Calculated properties

r2SCAN gives N transport along the Σ9 (221)[1-10] symmetric tilt GB in bcc Mo (remark: this method missed its lab check) an activation energy including any defect formation (along [1-10]) of 1.32 eV, an activation energy including any defect formation (along [11-4]) of 2.12 eV, an activation energy in the easiest direction minus the bulk's of 0.53 eV and an activation energy in the easiest direction minus the bulk's, plus the segregation energy of -1.86 eV.
r2SCAN with half a core hole gives an O atom (neighbours Ga at 1.86 Å (which has 4 O), Zn at 1.92 Å (3 O), In at 2.21 Å (5 O)) in low-density a-InGaZnO4 model with ρ = 4.75 g·cm⁻³ (sample 8, generated by quenching, no defect introduced, smeared by 1 eV, energy axis anchored to the peak position measured for ZnO) (remark: such values missed their lab check; a learned potential made the glass) a peak energy of the O K-edge absorption (5th of 5 peaks) of 546.5 eV.
PBEsol gives As on the O site (As(O)) in monoclinic zirconium oxide (P2_1/c) (O site with CN = 3, charge q = +5, As off-site after optimization, akin to a close interstitial–vacancy pair) an on-site force constant of As (softest direction) of 15.4 eV/Å², an on-site force constant of As (intermediate direction) of 19.9 eV/Å² and an on-site force constant of As (stiffest direction) of 37.2 eV/Å².
r2SCAN+rVV10 gives the reaction O-GaEt(OH)* + H2O → O-Ga(OH)2* + C2H6 (co-reactant's ligand exchange; following O-H* + GaEt3 → O-GaEt2* + C2H6 and then O-GaEt2* + H2O → O-GaEt(OH)* + C2H6; the grafted Ga is bonded to one O and one OH of the surface) on (101) surface of α-cristobalite SiO2 with 4.9 Q³ silanols per nm² (1.63 nm² surface cell) a highest occupied level of the slab (before the step, relative to vacuum) of -6.84 eV, a lowest unoccupied level of the slab (before the step, relative to vacuum) of -1.29 eV, a highest occupied level of the slab (after the step, with any gaseous product gone, relative to vacuum) of -7.26 eV and a lowest unoccupied level of the slab (after the step, with any gaseous product gone, relative to vacuum) of -1.97 eV.
LAK ΔSCF on r2SCAN geometries gives an O atom (neighbours Zn at 2.04 Å (which has 3 O), In at 2.10 Å (6 O), In at 2.15 Å (5 O); 2.36 Å from the defect) at an O vacancy with one H 2.2 Å away (charge -1; as H on metal; the missing O was bonded to 2 In and 1 Zn; the metals nearest to the vacant site are Zn at 1.7 Å, In at 1.7 Å, In at 1.9 Å, Zn at 3.1 Å and Zn at 3.5 Å) in amorphous indium-zinc oxide (1:1 In:Zn) (remark: not checked against measurements; a learned potential made the glass; it may ionize in a larger cell; metals trap two of the electrons, and in HSE06 such forms are almost never as stable as charge +1; without the cell's charged background, about 0.2 eV higher per unit of positive charge) a core-level O 1s binding-energy shift (relative to its element's mean in the defect-free film) of -0.60 eV.
HSE06 gives interstitial H (charge 0; as H on metal; nearest metals Zn at 1.7 Å, Zn at 2.0 Å, Zn at 3.0 Å, Zn at 3.2 Å and In at 3.3 Å) in amorphous In-Ga-Zn-O (In:Ga:Zn = 1:1:4) (remark: not checked against measurements; a learned potential made the glass; the structure isn't a minimum in HSE06) an energy relative to the mean of the two neighbouring charge states (positive if this form is never stable, counting only the hydride at -1) of 2.10 eV.
r2SCAN gives the Mn-F complex (substitutional Mn and off-center substitutional F on two Co sites) in cubic cobalt metal (Fm-3m) (3.76 Å pair in a 108-site cell, parent sites 4.30 Å apart, 2 host atoms common to both first shells, F–Co coordination number 4) a magnetic moment of Mn of 3.47 μB and a magnetic moment of F of 0.09 μB.
HISS predicts that a pair made of a C-on-Si antisite and Mg on the Si site (C(Si)–Mg(Si)) in 4H-carborundum (Si(k) and Si(k) sites, total magnetization 1 μ_B (q = -1) and 0 μ_B (q = -2)) (remark: such values missed their lab check) has a relaxation energy (charge -1, from the geometry of charge -2) of 0.49 eV, a Huang Rhys factor (charge -1, from the geometry of charge -2) of 6.7, an effective phonon energy (charge -1, along the -1/-2 configuration coordinate) of 68 meV, a relaxation energy (charge -2, from the geometry of charge -1) of 0.53 eV, a Huang Rhys factor (charge -2, from the geometry of charge -1) of 6.6 and an effective phonon energy (charge -2, along the -1/-2 configuration coordinate) of 74 meV.